Simulation summary

According to r²SCAN+rVV10, Ba3AuO4 (Cmmm) has a total magnetic moment per atom of 0.00 μ_B/atom.